DFT results

1. adsorbate-free W(100), one impact of a neutral 15 eV He atom, incident along the normal, on a line that passes 0.77 Å from W at the top and 1.23 Å from W 1.5 Å below the top, slab at 0 K: r2SCAN molecular dynamics (remark: not checked against measurements; one trajectory, not a mean) kinetic energy of the reflected He 14.15 eV, share of its energy that the reflected He keeps 94.3 %, exit angle of the reflected He (from the normal) 29 degrees, scattering angle of the reflected He (from its incident direction) 151 degrees